Q: What does DFT (r2SCAN) give for CaRh2Ge (P63/mmc)?
A: The ⟨q_Bader⟩(Ca) is 1.37 e, the ⟨q_Bader⟩(Rh) is -0.76 e and the ⟨q_Bader⟩(Ge) is 0.15 e.

Q: What does DFT (r2SCAN) give for YMgPt₂P₂ (P6₃/mmc)?
A: The ⟨q_Bader⟩(Y) is 1.85 e, the ⟨q_Bader⟩(Mg) is 1.67 e, the ⟨q_Bader⟩(Pt) is -1.13 e and the ⟨q_Bader⟩(P) is -0.62 e.

Q: What does r2SCAN+rVV10 give for SbPO4 (Pnma)?
A: The ⟨q_Bader⟩(Sb) is 2.12 e, the ⟨q_Bader⟩(P) is 3.88 e and the ⟨q_Bader⟩(O) is -1.50 e.

Task: estimate the DFT (r2SCAN) result for Cu₂AgAu (Cm).
Answer: ⟨q_Bader⟩(Cu) 0.20 e, ⟨q_Bader⟩(Ag) 0.01 e and ⟨q_Bader⟩(Au) -0.40 e

Q: What does DFT (r2SCAN) give for NaYGe₂O₆ (C2/c)?
A: The ⟨q_Bader⟩(Na) is 0.90 e, the ⟨q_Bader⟩(Y) is 2.28 e, the ⟨q_Bader⟩(Ge) is 2.49 e and the ⟨q_Bader⟩(O) is -1.36 e.

Task: estimate the DFT (r2SCAN) result for Rh₂CrGa (I4/mmm).
Answer: ⟨q_Bader⟩(Rh) -0.74 e, ⟨q_Bader⟩(Cr) 0.98 e and ⟨q_Bader⟩(Ga) 0.49 e

Q: What does DFT (r2SCAN) give for Cr6NiRh5 (Immm)?
A: The ⟨q_Bader⟩(Cr) is 0.77 e, the ⟨q_Bader⟩(Ni) is -0.44 e and the ⟨q_Bader⟩(Rh) is -0.83 e.

Q: What does DFT (r2SCAN) give for Sc₂RuCu (P4/mmm)?
A: The ⟨q_Bader⟩(Sc) is 1.49 e, the ⟨q_Bader⟩(Ru) is -1.75 e and the ⟨q_Bader⟩(Cu) is -1.23 e.

Q: What does r2SCAN+rVV10 give for Cs₂NaTlI₄ (P2/m)?
A: The ⟨q_Bader⟩(Cs) is 0.80 e, the ⟨q_Bader⟩(Na) is 0.88 e, the ⟨q_Bader⟩(Tl) is 0.59 e and the ⟨q_Bader⟩(I) is -0.77 e.

Q: What does DFT (r2SCAN) give for Sc₆Ge₂Se₃S (C2/m)?
A: The ⟨q_Bader⟩(Sc) is 1.63 e, the ⟨q_Bader⟩(Ge) is -1.92 e, the ⟨q_Bader⟩(Se) is -1.44 e and the ⟨q_Bader⟩(S) is -1.59 e.

Q: What does DFT (r2SCAN) give for Ba₂Zn₃Ga₄Ge (P4̄m2)?
A: The ⟨q_Bader⟩(Ba) is 1.21 e, the ⟨q_Bader⟩(Zn) is -0.23 e, the ⟨q_Bader⟩(Ga) is -0.29 e and the ⟨q_Bader⟩(Ge) is -0.57 e.

Q: What does DFT (r2SCAN) give for palladium dioxide (P4₂/mnm)?
A: The ⟨q_Bader⟩(Pd) is 1.60 e and the ⟨q_Bader⟩(O) is -0.80 e.

Task: estimate the DFT (r2SCAN) result for PdAgAl₂ (Fm3̄m).
Answer: ⟨q_Bader⟩(Pd) -1.94 e, ⟨q_Bader⟩(Ag) -1.17 e and ⟨q_Bader⟩(Al) 1.56 e

Q: What does DFT (r2SCAN) give for Ba₅Ga₂Al₃Sn (P6̄m2)?
A: The ⟨q_Bader⟩(Ba) is 1.09 e, the ⟨q_Bader⟩(Ga) is -1.53 e, the ⟨q_Bader⟩(Al) is -0.08 e and the ⟨q_Bader⟩(Sn) is -2.14 e.

Task: estimate the DFT (r2SCAN) result for Ti₃AlB₄ (Pmmm).
Answer: ⟨q_Bader⟩(Ti) 1.38 e, ⟨q_Bader⟩(Al) 0.32 e and ⟨q_Bader⟩(B) -1.12 e

Task: estimate the DFT (r2SCAN) result for Sc₂CrInC (P4/mmm).
Answer: ⟨q_Bader⟩(Sc) 1.56 e, ⟨q_Bader⟩(Cr) 0.56 e, ⟨q_Bader⟩(In) -1.54 e and ⟨q_Bader⟩(C) -2.15 e